LC-ωPBE-D3(BJ)/SMD//B3LYP-D4 run on aqueous-phase reaction of Si(OH)₃-OH with H₃PO₄ and H₃O⁺ that breaks the Si–O bond, extra explicit H2O: 3, etchant: 1 mol/L, preassociated, mechanism: associative, path: alternative to lowest found (remark: this method missed its lab check) finished: Gibbs free energy of activation ΔG‡ at 25 °C for the greatest climb from the reactants or any previously reached minimum = 67.1 kJ/mol
LC-ωPBE-D3(BJ)/SMD//B3LYP-D4 run on the aqueous oxidation of the Si-H bond of Si(SiH3)(OH)2-H (a cluster model of silicon) by peracetic acid with HF, 3 further explicit waters, etchant at 1 mol/L, its parts already together, an alternative to the lowest path found, one-step oxidation (remark: this method missed its lab check) finished: Gibbs free energy of activation ΔG‡ at 25 °C for the greatest climb from the reactants or any previously reached minimum = 146.8 kJ/mol
ωB97M-V/SMD//B3LYP-D4 run on Ga–Sb oxidation by Br₂(aq) in GaSb modeled as the Ga(OH)₂(H₂O)-SbH₂ cluster, 3 additional H2O treated explicitly, etchant at 1 mol dm⁻³, oxidation in one elementary step as an alternative to the lowest route found (remark: this method missed its lab check; the metal has fewer neighbors than in many solids, so may react far more easily than its film; the metal may hold too few waters; ωB97M-V's barriers on metals are below measured ones) finished: Gibbs free energy of activation ΔG‡ at 25 °C for the greatest climb from the reactants or any previously reached minimum = 33.8 kJ/mol
r2SCAN-D4/SMD//B3LYP-D4 run on aqueous cleavage of the Ga-O bond of Ga(OH)2(H2O)-OIn(OH)2(H2O) (a cluster model of an oxide of In, Ga, Zn or Sn, such as IGZO or ITO) by HF2⁻, microsolvated by 3 additional H2O, etchant at 1 M, associative route (new group binds the metal first), not the lowest identified (remark: this method missed its lab check; the metal has fewer neighbors than in many solids, so may react far more easily than its film; the metal may hold too few waters; ωB97M-V's barriers on metals are below measured ones; forms with a further bridge, which can be much lower, were left out) finished: Gibbs free energy of activation ΔG‡ at 25 °C for the greatest climb from the reactants or any previously reached minimum = 39.6 kJ/mol
LC-ωPBE-D3(BJ)/SMD//B3LYP-D4 run on aqueous reaction of HCl with TaO(OH)₂-NHTaO(OH)₂ (a model cluster for the oxidised surface of tantalum nitride) that breaks the Ta–N bond, with 3 extra waters treated explicitly, 1 mol L⁻¹ preassembled etchant, metal first coordinates the incoming group (remark: this method missed its lab check; the metal has fewer neighbors than in many solids, so may react far more easily than its film; the metal may hold too few waters; ωB97M-V's barriers on metals are below measured ones; forms with a further bridge, which can be much lower, were left out) finished: Gibbs free energy of activation ΔG‡ at 25 °C for the greatest climb from the reactants or any previously reached minimum = 51.0 kJ/mol, log10 of the pseudo-first-order Eyring rate constant per bond in s⁻¹ at 25 °C and 1 mol/L preassociated etchant = 3.9
PBE0-D3(BJ)/SMD//B3LYP-D4 run on breaking of the In-O bond in a cluster model of In₂O₃, In(OH)₂(H₂O)-OIn(OH)₂(H₂O), on reaction with H₂SO₄ in the aqueous phase, with 3 extra waters treated explicitly, 1 mol L⁻¹ preassembled etchant, metal first coordinates the incoming group (remark: this method missed its lab check; the metal has fewer neighbors than in many solids, so may react far more easily than its film; the metal may hold too few waters; ωB97M-V's barriers on metals are below measured ones; forms with a further bridge, which can be much lower, were left out) finished: Gibbs free energy of activation ΔG‡ at 25 °C for the greatest climb from the reactants or any previously reached minimum = 57.5 kJ/mol, log10 of the pseudo-first-order Eyring rate constant per bond in s⁻¹ at 25 °C and 1 mol/L preassociated etchant = 2.7
LC-ωPBE-D3(BJ)/SMD//B3LYP-D4 run on the aqueous oxidation of the Si-Si bond of SiF3-Si(SiH3)(GeH3)2 (a cluster model of SiGe) by peracetic acid, 3 further explicit waters, etchant at 1 mol/L, multistep oxidation (remark: this method missed its lab check) finished: Gibbs free energy of activation ΔG‡ at 25 °C for the greatest climb from the reactants or any previously reached minimum = 57.4 kJ/mol, log10 k (Eyring, per bond, k in s⁻¹, 25 °C, 1 M etchant) = 2.7
LC-ωPBE-D3(BJ)/SMD//B3LYP-D4 run on the aqueous cleavage of the Si-Si bond of SiH(SiH3)F-SiH3 (a cluster model of silicon) by NH2O⁻, 3 further explicit waters, etchant at 1 mol/L, an alternative to the lowest path found, associative path (remark: this method missed its lab check; rough, as a constrained structure stands in for a saddle) finished: Gibbs free energy of activation ΔG‡ at 25 °C for the greatest climb from the reactants or any previously reached minimum = 75.4 kJ/mol
LC-ωPBE-D3(BJ)/SMD//B3LYP-D4 run on aqueous reaction Si(NHSiH₃)F₂-NHSiH₃ + HF + HCl (Si–N cleavage, silicon nitride cluster model), extra explicit H2O: 3, etchant: 1 mol/L, preassociated, mechanism: associative, path: alternative to lowest found (remark: this method missed its lab check; ωB97M-V's Si-N barriers are far below those from measured etch rates) finished: Gibbs free energy of activation ΔG‡ at 25 °C for the greatest climb from the reactants or any previously reached minimum = 61.1 kJ/mol
LC-ωPBE-D3(BJ)/SMD//B3LYP-D4 run on the aqueous cleavage of the Si-H bond of Si(OSiH3)(SiH3)2-H (a cluster model of silicon's native oxide) by F⁻ with NH4⁺, 3 further explicit waters, etchant at 1 mol/L, its parts already together, associative path (remark: this method missed its lab check) finished: Gibbs free energy of activation ΔG‡ at 25 °C for the greatest climb from the reactants or any previously reached minimum = 79.5 kJ/mol, log10 of the pseudo-first-order Eyring rate constant per bond in s⁻¹ at 25 °C and 1 mol/L preassociated etchant = -1.1
r2SCAN-D4/SMD//B3LYP-D4 run on the aqueous cleavage of the In-O bond of In(OH)2(H2O)-OGa(OH)2(H2O) (a cluster model of an oxide of In, Ga, Zn or Sn, such as IGZO or ITO) by H2O2 (keeping its O-O bond), 3 further explicit waters, etchant at 1 mol/L, a path on which the metal first binds the new group (remark: this method missed its lab check; the metal has fewer neighbors than in many solids, so may react far more easily than its film; the metal may hold too few waters; ωB97M-V's barriers on metals are below measured ones; forms with a further bridge, which can be much lower, were left out) finished: Gibbs free energy of activation ΔG‡ at 25 °C for the greatest climb from the reactants or any previously reached minimum = 37.2 kJ/mol, log10 k (Eyring, per bond, k in s⁻¹, 25 °C, 1 M etchant) = 6.3
DLPNO-CCSD(T)/CBS//B3LYP-D4 plus ωB97M-V/SMD solvation run on the aqueous cleavage of the Si-N bond of Si(NH2)(OH)2-NH2 (a cluster model of silicon nitride) by two HF, 3 further explicit waters, etchant at 1 mol/L, its parts already together, associative path (remark: this method missed its lab check; ωB97M-V's Si-N barriers are far below those from measured etch rates) finished: Gibbs free energy of activation ΔG‡ at 25 °C for the greatest climb from the reactants or any previously reached minimum = 40.4 kJ/mol, log10 of the pseudo-first-order Eyring rate constant per bond in s⁻¹ at 25 °C and 1 mol/L preassociated etchant = 5.7
r2SCAN-D4/SMD//B3LYP-D4 run on the aqueous cleavage of the In-N bond of InCl2(H2O)-NHIn(OH)2(H2O) (a cluster model of InN) by OH⁻, 3 further explicit waters, etchant at 1 mol/L, hydrolysis (remark: this method missed its lab check; the metal has fewer neighbors than in many solids, so may react far more easily than its film; the metal may hold too few waters; ωB97M-V's barriers on metals are below measured ones; forms with a further bridge, which can be much lower, were left out) finished: Gibbs free energy of activation ΔG‡ at 25 °C for the greatest climb from the reactants or any previously reached minimum = 55.8 kJ/mol, log10 k (Eyring, per bond, k in s⁻¹, 25 °C, 1 M etchant) = 3.0
ωB97M-V/C-PCM//B3LYP-D4 run on the aqueous cleavage of the Si-H bond of SiH(GeH3)2-H (a cluster model of SiGe) by NH2O⁻, 3 further explicit waters, etchant at 1 mol/L, an alternative to the lowest path found, associative path (remark: this method missed its lab check; rough, as a constrained structure stands in for a saddle) finished: Gibbs free energy of activation ΔG‡ at 25 °C for the greatest climb from the reactants or any previously reached minimum = 70.8 kJ/mol
PBE0-D3(BJ)/SMD//B3LYP-D4 run on breaking of the Ge-O bond in a cluster model of GeO₂, Ge(OGeH₃)₂(OH)-OGeH₃, on reaction with HCl in the aqueous phase, associative mechanism, 3 additional explicit waters, preformed etchant complex at 1 mol/L (remark: this method missed its lab check) finished: Gibbs free energy of activation ΔG‡ at 25 °C for the greatest climb from the reactants or any previously reached minimum = 30.1 kJ/mol, log10 of the pseudo-first-order Eyring rate constant per bond in s⁻¹ at 25 °C and 1 mol/L preassociated etchant = 7.5
ωB97M-V/SMD//B3LYP-D4 run on Si–O bond cleavage in Si(OSiH₃)(OH)₂-OH (a cluster model of SiO₂) by H₃PO₄ together with H₃O⁺ in aqueous solution, associative (A) path, second alternative to the lowest found, 3 added explicit waters, 1 M preassembled etchant (remark: this method missed its lab check) finished: Gibbs free energy of activation ΔG‡ at 25 °C for the greatest climb from the reactants or any previously reached minimum = 68.7 kJ/mol
DLPNO-CCSD(T)/CBS//B3LYP-D4 plus ωB97M-V/SMD solvation run on the aqueous cleavage of the Si-N bond of Si(NH2)2(OH)-NHSiH3 (a cluster model of silicon nitride) by F⁻, 2 further explicit waters, etchant at 1 mol/L, associative path (remark: this method missed its lab check; ωB97M-V's Si-N barriers are far below those from measured etch rates) finished: Gibbs free energy of activation ΔG‡ at 25 °C for the greatest climb from the reactants or any previously reached minimum = 64.4 kJ/mol, log10 k (Eyring, per bond, k in s⁻¹, 25 °C, 1 M etchant) = 1.5
ωB97M-V/SMD//B3LYP-D4 run on the aqueous cleavage of the Mo-O bond of MoO2(OH)-OMoO2OH (a cluster model of MoO3) by Cl⁻, 3 further explicit waters, etchant at 1 mol/L, a path on which the metal first binds the new group (remark: this method missed its lab check; the vibrations don't confirm a saddle; the metal has fewer neighbors than in many solids, so may react far more easily than its film; the metal may hold too few waters; ωB97M-V's barriers on metals are below measured ones; forms with a further bridge, which can be much lower, were left out) finished: Gibbs free energy of activation ΔG‡ at 25 °C for the greatest climb from the reactants or any previously reached minimum = 41.8 kJ/mol, log10 k (Eyring, per bond, k in s⁻¹, 25 °C, 1 M etchant) = 5.5
r2SCAN-D4/SMD//B3LYP-D4 run on aqueous oxidation of the Si-P bond of Si(OH)3-PH2 (a cluster model of phosphorus-doped silicon) by peracetic acid, alternative path (not the lowest found) via multi-step oxidation, 3 extra explicit waters, 1 M etchant (remark: this method missed its lab check) finished: Gibbs free energy of activation ΔG‡ at 25 °C for the greatest climb from the reactants or any previously reached minimum = 41.6 kJ/mol
r2SCAN-D4/SMD//B3LYP-D4 run on Si–C bond cleavage in the SiC or SiCO cluster model SiF₃-CH₂CH₂SiH₃ by HF in aqueous solution, 3 added explicit waters, c(etchant) = 1 mol/L, along the associative path (remark: this method missed its lab check) finished: Gibbs free energy of activation ΔG‡ at 25 °C for the greatest climb from the reactants or any previously reached minimum = 118.7 kJ/mol, log10 k (Eyring, per bond, k in s⁻¹, 25 °C, 1 M etchant) = -8.0
PBE0-D3(BJ)/SMD//B3LYP-D4 run on F⁻-induced Si–Ge bond scission in the SiGe model cluster Si(GeH₃)(OH)₂-GeH₃ in water, 6 added explicit waters, c(etchant) = 1 mol/L, along the associative path (remark: this method missed its lab check; ωB97M-V's barriers for Ge and SiGe are far above those from measured etch rates) finished: Gibbs free energy of activation ΔG‡ at 25 °C for the greatest climb from the reactants or any previously reached minimum = 37.6 kJ/mol, log10 k (Eyring, per bond, k in s⁻¹, 25 °C, 1 M etchant) = 6.2
LC-ωPBE-D3(BJ)/SMD//B3LYP-D4 run on aqueous cleavage of the Si-Sb bond of SiF3-SbH2 (a cluster model of antimony-doped silicon) by F⁻, 3 added explicit waters, c(etchant) = 1 mol/L, along the associative path (remark: this method missed its lab check; rough, as its top isn't a saddle) finished: Gibbs free energy of activation ΔG‡ at 25 °C for the greatest climb from the reactants or any previously reached minimum = 38.4 kJ/mol, log10 k (Eyring, per bond, k in s⁻¹, 25 °C, 1 M etchant) = 6.1
r2SCAN-D4/SMD//B3LYP-D4 run on the aqueous cleavage of the Si-F bond of Si(OH)3-F by acid hydrolysis with H3O⁺, 2 further explicit waters, etchant at 1 mol/L, associative path (remark: this method missed its lab check; probably too high, as the hydronium must stay beside the bond) finished: Gibbs free energy of activation ΔG‡ at 25 °C for the greatest climb from the reactants or any previously reached minimum = 83.0 kJ/mol, log10 k (Eyring, per bond, k in s⁻¹, 25 °C, 1 M etchant) = -1.7
LC-ωPBE-D3(BJ)/SMD//B3LYP-D4 run on the aqueous cleavage of the Si-N bond of Si(CH3)3-NHSiH3 (a cluster model of SiCN) by HF with HCl, 3 further explicit waters, etchant at 1 mol/L, its parts already together, direct path with no adduct (remark: this method missed its lab check; ωB97M-V's Si-N barriers are far below those from measured etch rates) finished: Gibbs free energy of activation ΔG‡ at 25 °C for the greatest climb from the reactants or any previously reached minimum = 40.0 kJ/mol, log10 of the pseudo-first-order Eyring rate constant per bond in s⁻¹ at 25 °C and 1 mol/L preassociated etchant = 5.8